First-principles data

SrHgSn (P63mc), (11-20) surface, 9.8 Å film; HSE03 (remark: doubtful: it includes the strain energy of another functional's geometry); specific surface energy 0.7 J m⁻²
Mg4Ca3 (P63/m), (0001) surface plane, 13.6 Å thin film; rMS-RPBEl (remark: doubtful: it includes the strain energy of another functional's geometry); specific surface energy 0.5 J m⁻²
CmPd3 (Pm-3m), (111) surface plane, 4.7 Å thin film; HSE06 (remark: not the ground state; doubtful: it includes the strain energy of another functional's geometry); specific surface energy 1.2 J m⁻²
Mo3RbSe3 (P63/m), (0001) surface plane, 4.5 Å thin film; LDA (remark: doubtful: it includes the strain energy of another functional's geometry); specific surface energy 1.0 J m⁻²
Ag5Au3 (I-4m2), (100) surface plane, 8.1 Å thin film; EAM (force field); specific surface energy 1.0 J m⁻²
Bi4AuPd2 (R-3m), (10-11) surface plane, 11.8 Å thin film; PBEsol; specific surface energy 0.6 J m⁻²
VTi3 (Cmcm), (010) surface plane, 8.4 Å thin film; MEAM (force field); specific surface energy 2.4 J m⁻²
CuIr2Ta (I4/mmm), (100) surface plane, 5.9 Å thin film; PBEsol; specific surface energy 3.1 J m⁻²
AlCrF6 (R-3), (11-20) surface plane, 12.4 Å thin film; LDA (remark: doubtful: it includes the strain energy of another functional's geometry); specific surface energy 1.1 J m⁻²
MoTi3C4 (R-3m), (11-20) surface plane, 6.1 Å thin film; PBEsol; specific surface energy 3.6 J m⁻²
TaAs2 (C2/m), (010) surface plane, 10.1 Å thin film; r2SCAN; specific surface energy 1.8 J m⁻²
AlNiLaMg (Cmc21), (110) surface plane, 4.0 Å thin film; HISS+SOC (remark: doubtful: it includes the strain energy of another functional's geometry); specific surface energy 1.1 J m⁻²
Ga3PtLa (I4mm), (100) surface plane, 10.8 Å thin film; PBEsol; specific surface energy 1.3 J m⁻²
AlZn7 (I4/mmm), (100) surface plane, 3.9 Å thin film; PET-MAD-S 1.6 (machine-learned potential); specific surface energy 1.0 J m⁻²
Cu3NiCo (I4mm), (110) surface plane, 3.5 Å thin film; r2SCAN; specific surface energy 2.0 J m⁻²
Fe2YLaCGe2 (Cm), (010) surface plane, 4.0 Å thin film; r2SCAN; specific surface energy 1.7 J m⁻²
Nb5Al3 (I4/mcm), (101) surface, 11.3 Å film; r²SCAN+D3(BJ)-ATM; specific surface energy 2.5 J m⁻²
AuPd2InSn2 (P-3m1), (10-10) surface, 7.9 Å film; r2SCAN; specific surface energy 0.5 J m⁻²
In2Au4Sb (R-3m), (10-11) surface plane, 9.4 Å thin film; r2SCAN; specific surface energy 0.5 J m⁻²
AgRb2Cl7 (C2/m), (010) surface plane, 13.7 Å thin film; HSE06; specific surface energy 0.1 J m⁻²
RuIr (P-3m1), (10-10) surface, 9.4 Å film; PET-OMAD-S (machine-learned potential); specific surface energy 3.0 J m⁻²
Po (Pm-3m), (311) surface plane, 5.0 Å thin film; r²SCAN+D3(BJ) (remark: doubtful: it includes the strain energy of another functional's geometry); specific surface energy 0.4 J m⁻²
orthorhombic SnCd2O4, (110) surface plane, 9.7 Å thin film; r²SCAN+rVV10; specific surface energy 1.5 J m⁻²
Mg3La2Pd2 (C2/m), (100) surface, 14.4 Å film; HSE06 (remark: doubtful: it includes the strain energy of another functional's geometry); specific surface energy 1.0 J m⁻²